Computed values

crystal; space group; functional; result
Tl2At3; I41/amd; r2SCAN; formation enthalpy -0.74 eV per atom
Al2GaB2N5; Cm; r²SCAN+D3(BJ)-ATM; "lowest optical phonon frequency at Γ (imaginary shown as negative) 182.2 cm-1; mean electronic dielectric constant ε_∞ 4.754; long-wavelength index of refraction (isotropic average) 2.180"